DFT results

| Formula | Space group | Theory | Remark | Maximum zone-center phonon frequency (no LO-TO splitting) [cm-1] |
|---|---|---|---|---|
| NiAu<sub>2</sub>Sb<sub>6</sub> | P-31m, No. 162 | DFT (PBEsol) | without LO-TO splitting | 197 |